Computed values

DFT (r2SCAN) gives a suspended 0.87 nm diameter [21̄1̄0]-oriented nanowire of dipalladium silicide (P6̄2m, No. 189) (Pd₁₈Si₉ per period, 27 atoms in total) a fraction of bulk bonds broken in the ideal cut (bond cutoff 3.06 Å) of 30 % and an undercoordinated atom fraction (as cut, before relaxation) of 74 %.
r2SCAN on r2SCAN+rVV10 geometries predicts that a C atom (in C3H9Si; bonded to 3 H and Si, and to Y of the surface) of reacted SiMe3Cl (split into C3H9Si (on O and Y) and Cl (on Y)) on clean bixbyite Y₂O₃(111) surface (coverage = 0.52/nm2) (remark: other products may be lower) has a net Bader charge of the carbon atom in the ground state of -0.78 e, an atoms-in-molecules (AIM) charge on C with the core vacancy present and its charge counted of -1.40 e and an adsorbate's uptake of Bader electrons in response to core ionisation (overstates the charge transfer) of 0.12.
HSE06 ΔSCF on r2SCAN+rVV10 geometries gives a surface Si atom (bonded to O and 2 C, and to O of the adsorbate; 1.7 Å below the adsorbate-free surface's top heavy atom) beside reacted atomic O (turned into CH3O (with CH3 from the slab, on Si)) on amorphous SiO2 with 2.1 OSiMe3 and 2.1 OH per nm² (coverage 0.69 per nm²) (remark: its lab check passed, but had no case like this; one small patch, and a learned potential made the glass; the surface is metastable, as it has a lower form; other products may be lower) a Si 2p3/2 BE (vs. E_vac of the adsorbate-free surface, one-point calibration to experiment) of 106.32 eV and a Si 2p3/2 relative binding energy (substrate line set to zero) of -2.10 eV.
DFT (r2SCAN) predicts that an O atom (bonded to 2 Ga and 1 Zn; 3.29 Å from the defect) at interstitial H (charge +1; as a hydroxyl; nearest metals Ga at 2.5 Å, Zn at 2.5 Å, Zn at 2.8 Å, Ga at 3.0 Å and Zn at 3.3 Å) in amorphous Ga-Zn oxide (Ga:Zn = 1:2) (remark: such values missed their lab check; a learned potential made the glass; includes a lasting rearrangement of the glass) has a ¹⁷O quadrupole coupling C_Q (eQV_zz/h) of 4.97 MHz and an EFG tensor asymmetry of 0.56.